clean (100) surface of TiN, reaction [C4H9S]* + WOCl4 → Cl* + [C4H9S]WOCl3* at a full inhibitor layer of butanethiol (bound by BuSH → C4H9S* + ½ H2; 5.6 per nm²), less one molecule per cell,, 1.78 nm² cell; rev-vdW-DF2//r2SCAN+rVV10 (remark: not checked against measurements; other bonds change too; the reference layer relaxed to a lower form); reaction energy to the adsorbed products, relative to the separated reactants: -1.18 eV; reaction energy from the separated reactants to the separated products: 0.49 eV
methylated amorphous SiO2 (a model of SiOCH), with 2.8 Si-CH3 and 1.4 OH per nm², carrying the product of Mo(CO)6 → Mo(CO)5* + CO, reaction Mo(CO)5* + H2 → Mo(CO)4(H2)* + CO, 1.45 nm² cell; optB88-vdW//r2SCAN+rVV10 (remark: not checked against measurements; one patch of a glass that a learned potential made; the ligand could probably leave far faster unaided; the slab may have a lower form); activation barrier from the adsorbed state: 1.41 eV; E_TS relative to the separated reactants: 1.26 eV
Si(100)-(2×1), with one H on each dimer atom, carrying the product of Mo(cht)(CO)3 → Mo(cht)(CO)2* + CO, H2 adsorbed, 1.18 nm² cell; HSE06-D3(BJ)//r2SCAN+rVV10 (remark: not checked against measurements); molecular adsorption energy (negative if bound): -0.07 eV
bare W(110), SiH3(NSi2H6) adsorbed on a full inhibitor layer of aniline (bound by aniline → C6H6N* + ½ H2; 2.7 per nm²), less one molecule per cell,, 1.48 nm² cell; transition-state theory on rev-vdW-DF2//r2SCAN+rVV10 (remark: not checked against measurements; with estimated vibrations); Arrhenius E_des for intact molecular desorption at 250 °C: 3.26 eV; 150 °C rate constant for desorption as the intact molecule, as log10(k/s⁻¹): -17.3; 250 °C rate constant for desorption as the intact molecule, as log10(k/s⁻¹): -9.8; 350 °C rate constant for desorption as the intact molecule, as log10(k/s⁻¹): -4.8
bare ruthenium(0001), reaction Hf(NMe2)4 → C8H23HfN4* + H* (by C-H scission; Hf(NMe2)4 = tetrakis(dimethylamido)hafnium) at a full inhibitor layer of benzenethiol (bound by PhSH → C6H5S* + ½ H2; 1.9 per nm²), less one molecule per cell,, 1.57 nm² cell, gas at 10 Pa; transition-state theory on rev-vdW-DF2//r2SCAN+rVV10 (remark: not checked against measurements; assumes that the H is carried off; with estimated vibrations); log10 of the net rate per site in s⁻¹ at 150 °C, for this reaction in the absence of competing ones: 4.1; log10 of the net rate per site in s⁻¹ at 250 °C, for this reaction in the absence of competing ones: 4.1; log10 of the net rate per site in s⁻¹ at 350 °C, for this reaction in the absence of competing ones: 4.0
bare cobalt(0001), reaction CoCp2 → Co(C5H5)* + C5H5* (CoCp2 = bis(cyclopentadienyl)cobalt) at a full inhibitor layer of butanethiol (bound by BuSH → C4H9S* + ½ H2; 6.1 per nm²), less one molecule per cell,, 1.47 nm² cell; rev-vdW-DF2//r2SCAN+rVV10 (remark: not checked against measurements; a surface atom is drawn up, over an unknown barrier; from a constrained structure, not a true saddle; the inhibitors move aside, over an unknown barrier); E_TS relative to the separated reactants: 4.15 eV; increase in TS energy caused by the inhibitor, relative to the uninhibited surface, each at its best site: 5.01 eV
(110) face of molybdenum with a half monolayer of atomic oxygen adsorbed in threefold hollow positions (2×1 periodicity), MoO2Cl2 adsorbed, 1.12 nm² cell; r2SCAN+rVV10 (remark: a bond of the adsorbed molecule is much longer than in the gas); adsorption-induced change in cell dipole moment, positive with the positive end outward: -0.30 e Å; work function change upon adsorption: 0.49 eV; zero-point correction to the adsorption energy, ΔE_ZPE: 0.01 eV; harmonic adsorption entropy at 250 °C and 1 bar: -196 J/(mol K)
amorphous HfO2 with 6.7 OH per nm², reaction O-H* + HfCl4 → O-HfCl3* + HCl at a full inhibitor layer of imidazole (bound by imidazole + OH* → C3H3N2* + H2O; 3.3 per nm²), 1.19 nm² cell, gas at 10 Pa; transition-state theory on HSE06-D3(BJ)//r2SCAN+rVV10 (remark: not checked against measurements; an unconfirmed saddle; one patch of a glass that a learned potential made; with estimated vibrations); Arrhenius activation energy referenced to the adsorbed state at 250 °C: 1.17 eV; log10 of the forward rate constant from the adsorbed state (s⁻¹) at 250 °C: 1.9; base-10 logarithm of the reverse rate coefficient in s⁻¹ at 250 °C: 9.1
SiC (4H polytype, (0001) surface, one H bound to each top Si), reaction Mo(PhEt)2 → Mo(PhEt)* + PhEt (Mo(PhEt)2 = bis(ethylbenzene)molybdenum), 0.98 nm² cell, gas at 10 Pa; transition-state theory on optB88-vdW//r2SCAN+rVV10 (remark: r2SCAN+rVV10 missed its lab check on sticking probabilities; a lower path may exist; a structure isn't fully relaxed; on the hexagonally stacked one of this polytype's two terraces); log10 of the reactive uptake coefficient at 250 °C: -16.5
amorphous WO3 with 4.1 OH per nm² (a model of tungsten's native oxide), reaction O-H* + Ru(EtCp)(dmpd) → O-Ru(EtCp)* + Hdmpd (Ru(EtCp)(dmpd) = (2,4-dimethylpentadienyl)(ethylcyclopentadienyl)ruthenium), 1.46 nm² cell, gas at 10 Pa; transition-state theory on rev-vdW-DF2//r2SCAN+rVV10 (remark: this method missed its lab check on sticking probabilities; a lower path may exist; one patch of a glass that a learned potential made; the saddle may be that of another motion); log10 of the net rate per site in s⁻¹ at 150 °C, for this reaction in the absence of competing ones: 2.3; log10 of the net rate per site in s⁻¹ at 250 °C, for this reaction in the absence of competing ones: 2.8; log10 of the net rate per site in s⁻¹ at 350 °C, for this reaction in the absence of competing ones: 2.7; log10 of the net rate per site in s⁻¹ at 450 °C, for this reaction in the absence of competing ones: 2.3
amorphous Si3N4 with surface densities of 4.3 NH2 and 4.3 NH per nm², reaction N-H* + Hf(NMe2)4 → N-Hf(NMe2)3* + HNMe2 (Hf(NMe2)4 = tetrakis(dimethylamido)hafnium) at a full inhibitor layer of benzoic acid (bound by PhCOOH + NH2* → C7H5O2* + NH3; 4.3 per nm²), less one molecule per cell,, 1.16 nm² cell, gas at 10 Pa; transition-state theory on ωB97M-V//r2SCAN+rVV10 (remark: not checked against measurements; a higher saddle may lie on the way; its edge-sharing tetrahedra may be unusually reactive; one patch of a glass that a learned potential made; the slab has a lower form; with estimated vibrations); log10 of the net rate per site in s⁻¹ at 150 °C, for this reaction in the absence of competing ones: -37.8; log10 of the net rate per site in s⁻¹ at 250 °C, for this reaction in the absence of competing ones: -31.9; log10 of the net rate per site in s⁻¹ at 350 °C, for this reaction in the absence of competing ones: -27.8
clean (100) surface of TiC, reaction MoOCl4 → MoCl4* + O*, 1.21 nm² cell; r2SCAN+rVV10; Mo–O separation at the saddle point for the bond that breaks: 2.02 Å; lower bound on the saddle-point imaginary frequency: 579 1/cm
product state of O-H* + Ru(EtCp)(NC4H4) → O-Ru(EtCp)* + pyrrole on a-Ta2O5 at 4.7 OH nm⁻², reaction Ru(EtCp)* + H2 → RuH* + EtCpH, 1.27 nm² cell, gas at 10 Pa; transition-state theory on HSE06-D3(BJ)//r2SCAN+rVV10 (remark: not checked against measurements; one patch of a glass that a learned potential made; the slab has a lower form); Arrhenius activation energy for desorption of the gaseous product at 250 °C: 2.11 eV; log10 of the rate coefficient for desorption of the gaseous product in s⁻¹ at 250 °C: -1.5
Si0.5Ge0.5(100)-(2×1):H (1 H per dimer atom), reaction Si3H8 → SiH(SiH3)2* + H* (opening one of the surface's Si-Ge bonds), 1.22 nm² cell, gas at 10 Pa; transition-state theory on rev-vdW-DF2//r2SCAN+rVV10 (remark: this method missed its lab check on sticking probabilities; one random arrangement of the alloy; with estimated vibrations); log10 of the net rate per site in s⁻¹ at 150 °C, for this reaction in the absence of competing ones: -17.2; log10 of the net rate per site in s⁻¹ at 250 °C, for this reaction in the absence of competing ones: -13.9; log10 of the net rate per site in s⁻¹ at 350 °C, for this reaction in the absence of competing ones: -11.5; log10 of the net rate per site in s⁻¹ at 450 °C, for this reaction in the absence of competing ones: -10.1
Cu2O(100) with 5.6 bridging OH per nm² (a model of copper's native oxide), carrying the product of O-H* + Ru(EtCp)(dmpd) → O-Ru(EtCp)* + Hdmpd, reaction Ru(EtCp)* + H2 → RuH* + EtCpH, 1.43 nm² cell; r2SCAN+rVV10 (remark: not checked against measurements; the precursor's own reaction is doubtful); reaction energy to the adsorbed products, relative to the separated reactants: 0.01 eV; reaction energy from the separated reactants to the separated products: 2.55 eV; byproduct desorption energy, E_des: 2.53 eV
wurtzite ZnO(0001) surface hydroxylated with 5.6 OH/nm² at bridging sites, reaction MoCl5 → MoCl4* + Cl* at a full inhibitor layer of aniline (bound by aniline + OH* → C6H6N* + H2O; 4.9 per nm²), less one molecule per cell,, 1.44 nm² cell, gas at 10 Pa; transition-state theory on optB88-vdW//r2SCAN+rVV10 (remark: not checked against measurements; from a constrained structure, not a true saddle; in the adsorbed product the ligand only bridges to the surface; other bonds change too; the adsorbed precursor is ionized, so this holds only at about one per cell; the inhibitors move aside, over an unknown barrier; the polar slab has an unscreened field; the product can fall back, so it assumes a further step that takes 1 s; the top may be a constrained point on the way into the layer; the top of the way in, as none of the reaction's own was located; with estimated vibrations); log10 of the net rate per site in s⁻¹ at 250 °C, for this reaction in the absence of competing ones: -5.8; log10 of the net rate per site in s⁻¹ at 400 °C, for this reaction in the absence of competing ones: -7.8; log10 of the net rate per site in s⁻¹ at 550 °C, for this reaction in the absence of competing ones: -9.0
bare platinum(111), reaction C4H9S* → C4H9* + S* at a full inhibitor layer of butanethiol (bound by BuSH → C4H9S* + ½ H2; 5.4 per nm²), 1.67 nm² cell; optB88-vdW//r2SCAN+rVV10 (remark: r2SCAN+rVV10 missed its lab check on layers' densities and losses; the reference surface relaxed to a lower form); kinetic barrier: 0.76 eV
amorphous Al2O3 surface bearing 7.2 OH groups per nm², reaction O-[C3H9Si]* + InMe3 → O-InMe2* + [C3H9Si]Me (InMe3 = trimethylindium) at a full inhibitor layer of (dimethylamino)trimethylsilane (bound by SiMe3(NMe2) + H* → SiC3H9* + C2H7N; 2.7 per nm²), 1.11 nm² cell; HSE06-D3(BJ)//r2SCAN+rVV10 (remark: not checked against measurements; one patch of a glass that a learned potential made; the slab has a lower form); E_TS relative to the separated reactants: 1.19 eV; activation barrier from the adsorbed state: 1.95 eV; reaction energy to the adsorbed products, relative to the separated reactants: -0.18 eV; reaction energy from the separated reactants to the separated products: 0.46 eV
hydroxylated rutile SnO2(110), with 4.7 terminal OH and 4.7 bridging OH per nm², reaction Ru(dmbd)(CO)3 → Ru(dmbd)(CO)2* + CO (Ru(dmbd)(CO)3 = tricarbonyl(2,3-dimethylbutadiene)ruthenium), 1.29 nm² cell; r2SCAN+rVV10 (remark: sensitive to the slab's thickness); Bader charge of the reacting O atom at the transition state: -1.24 e; Bader charge of the reacting Ru atom at the transition state: 0.92 e; Bader charge of the reacting C atom at the transition state: 1.12 e
bare copper(111), reaction HfI4 → HfI3* + I* at a full inhibitor layer of butylphosphonic acid (bound by BuPO3H2 → PC4H10O3* + ½ H2; 5.4 per nm²), 1.48 nm² cell; optB88-vdW//r2SCAN+rVV10 (remark: not checked against measurements; a higher saddle may lie on the way; a surface atom is drawn up, over an unknown barrier; an inhibitor lifts off the surface, over an unknown barrier; an unconfirmed saddle; includes a rearrangement of the surface; the inhibitors move aside, over an unknown barrier); E_TS relative to the separated reactants: -0.37 eV; activation barrier from the adsorbed state: 0.14 eV; increase in TS energy caused by the inhibitor, relative to the uninhibited surface, each at its best site: 1.59 eV
clean (110) surface of NiAl, reaction [C6H6N]* + MoO2Cl2 → Cl* + [C6H6N]MoO2Cl at a full inhibitor layer of aniline (bound by aniline → C6H6N* + ½ H2; 4.3 per nm²), 0.92 nm² cell; r2SCAN+rVV10 (remark: not checked against measurements; from a constrained structure, not a true saddle; the top may be a constrained point on the way into the layer); E_TS relative to the separated reactants: 0.91 eV
amorphous TiO2 surface bearing 4.1 OH groups per nm², reaction O-H* + Si(nPr)(OMe)3 → O-Si(nPr)(OMe)2* + MeOH (Si(nPr)(OMe)3 = trimethoxy(propyl)silane), 1.46 nm² cell, gas at 10 Pa; transition-state theory on HSE06-D3(BJ)//r2SCAN+rVV10 (remark: r2SCAN+rVV10 missed its lab check on sticking probabilities; one patch of a glass that a learned potential made; the saddle covers only part of the step; the saddle may be that of another motion); log10 of the net rate per site in s⁻¹ at 150 °C, for this reaction in the absence of competing ones: 4.2; log10 of the net rate per site in s⁻¹ at 250 °C, for this reaction in the absence of competing ones: 3.5; log10 of the net rate per site in s⁻¹ at 350 °C, for this reaction in the absence of competing ones: 2.4; log10 of the net rate per site in s⁻¹ at 450 °C, for this reaction in the absence of competing ones: 1.6
Ge(100)-(2×1), with one H on each dimer atom, reaction B2H6 → B2H5* + H* (with further changes of bonds), 1.28 nm² cell, gas at 10 Pa; transition-state theory on HSE06-D3(BJ)//r2SCAN+rVV10 (remark: r2SCAN+rVV10 missed its lab check on sticking probabilities; a lower path may exist; with estimated vibrations); log10 of the forward rate constant from the adsorbed state (s⁻¹) at 250 °C: -18.2
wurtzite CoO(0001) with 5.7 bridging OH per nm² (a model of native cobalt oxide), (cyclopentadienyl)tris(dimethylamido)hafnium adsorbed, 1.40 nm² cell; rev-vdW-DF2//r2SCAN+rVV10 (remark: not checked against measurements; includes a rearrangement of the surface; this method nearly closes the oxide's gap); molecular adsorption energy (negative if bound): -1.30 eV